First-principles data

1. low-density amorphous InGaZnO$_{4}$ (4.75 g/cm³), In atom (bonded to 5 O; 3.10 Å from the defect) at interstitial H (charge -1; as H on metal; nearest metals Ga at 1.6 Å, In at 2.9 Å, Zn at 2.9 Å, In at 3.1 Å and Zn at 3.1 Å): HSE06 on r2SCAN geometries (remark: such values missed their lab check, which had only other elements; a learned potential made the glass; the structure isn't a minimum in HSE06; usually not the lowest form at this charge; includes a lasting rearrangement of the glass) QCC C_Q for In-115 217 MHz